Calculated properties

At the PBE level, a sheet of HfSnSeS3 (-0.8% uniaxial strain in its plane, at right angles to a shortest lattice vector) shows a resulting in-plane strain in the transverse direction of 0.144 %.
According to PBE, Cs2AgGaCl6 (P-3m1) (+0.8% uniaxial strain along [0001]) (remark: without LO-TO splitting) has a highest-frequency Γ mode without LO–TO splitting of 252 cm⁻¹.
According to r2SCAN, Ta₃V intermetallic (Cmmm) has a cell volume per atom of 17.1 A^3/atom.
According to PBE, La2AlAs3 (P-6m2) (on the lattice of Y2AlAs3) has a density of states within about 0.2 eV of the Fermi energy of 0.578 states/eV per atom.
At the GLLB-SC level, Ge3Si3N8 (Imm2) (-1% biaxial strain in the (001) plane) shows an electron effective mass of 0.38 m_e.
According to MACE-MPA-0 (machine-learned potential), AsCaCdI (Pmm2) has a lowest zone-center optical phonon frequency (negative if imaginary) of 15.21 cm⁻¹.
According to PET-MAD-S 1.6 (machine-learned potential), wurtzite MgSe (P63mc) (remark: without LO-TO splitting) has a highest-frequency Γ mode without LO–TO splitting of 296 cm⁻¹.
At the vdW-DF-cx level, K₂PbO₃ (potassium lead oxide) (Cmc2₁) shows a calculated bandgap of 1.19 eV.
At the vdW-DF level, IrCo5 (Amm2) (at 3 GPa) shows a net spin moment of 1.35 μ_B/atom.
According to PBE+U, BiCoO₃ (bismuth cobalt oxide) (Pnma) has a cell volume per atom of 12.1 A^3/atom.
According to SevenNet-0 (machine-learned potential), Ru₂NiAgAl₄ intermetallic (R3̄m) has a shear modulus (VRH average) of 36.46 GPa, a VRH Young's modulus of 101.5 GPa, an elastic modulus C11 of 226.3 GPa, an elastic modulus C12 of 155.0 GPa, an elastic modulus C13 of 120.4 GPa and an elastic modulus C33 of 182.6 GPa.
According to SevenNet-0 (machine-learned potential), AlCMo₄P₂ (P3̄m1) has a heat of formation of -0.38 eV per atom.